Simulation summary

We ran PBEsol+DMFT on a 2D sheet of monoclinic Se4TeV [C2/m, #12] (4 layers) and found that its largest persistent d-electron local moment in the paramagnet is 1.476 Bohr magnetons, its max. instantaneous d moment is 2.206 Bohr magnetons and its quasiparticle mass enhancement is 2.625.
We ran r²SCAN+SOC on the v_Ge^0 defect (next to 5 Ge, 4 Hf and 1 Ta) in orthorhombic Ge6Hf2Ta [C222, #21] (36-atom cell, from the pure elements) (remark: doubtful: it includes the strain energy of another functional's geometry) and found that its formation energy E_f is 1.98 eV.
When the Hf_Zr^0 defect (15-fold site) in hexagonal Ga3Hf3Sb3Zr7 [P-62m, #189] (32-atom cell, from the pure elements) is calculated with DFT-r2SCAN, the formation energy E_f is 0.31 eV.
We ran SevenNet-0 (machine-learned potential) on the v_As^0 defect (next to 1 Al and 3 Ga) in rhombohedral Al5As4Ga3P4 [R3m, #160] (48-atom cell, from the pure elements) and found that its formation energy E_f is 2.63 eV.